DFT results

Formula, Symmetry, Theory, V/N [Å³ per atom]
Rh2MnTa, I4/mmm, r2SCAN meta-GGA, 14.9
Ga7Mg2, P-31m, r2SCAN meta-GGA, 18.8